Calculated properties

Calculations on CrAs2 (P63/mmc, No. 194) with mBEEF yield a mean atomic volume of 16.7 Å3/atom.